Computed values

| crystal | symmetry | theory | wire-grid extinction ratio at 193 nm [dB] | wire-grid transmittance at 193 nm [%] |
|---|---|---|---|---|
| AuGaSn | P4/nmm, No. 129 | Meep, on r²SCAN+rVV10 | 9.0 | 24 |